Calculated properties

Crystal, Space group, Case, Method, Result
InAl₂GaP₃Sb, Pm, -, MACE-MPA-0+D3(BJ) (machine-learned potential), Hill shear modulus 32.43 GPa; Hill-averaged Young's modulus 85.34 GPa; highest zone-center phonon frequency of the computed cell 435.2 cm⁻¹; mixing energy relative to InGa₃P₃Sb and InAl₃P₃Sb in the Pm structure -1.217 meV atom⁻¹; polycrystalline Poisson's ratio ν (Hill average) 0.316; HV (empirical estimate) 4.897 GPa
TaMnCo2, Fm-3m, "V substituting for Mn, 1 in 8", r²SCAN, density of electronic states g(E) within roughly 0.4 eV on either side of the Fermi level 0.450 states/eV per atom; spin polarization near EF 74.68 %; M_tot per cell 45.84 Bohr magnetons; maximum site-projected spin moment 3.684 Bohr magnetons